gas-phase reaction GaH2(CF3) → GaH + CHF3 | PBE0-D3(BJ) (remark: not checked against measurements) | ΔrH(298 K): 34.2 kJ/mol | entropy change of the reaction at 298 K and 1 bar: 119 J/(mol K)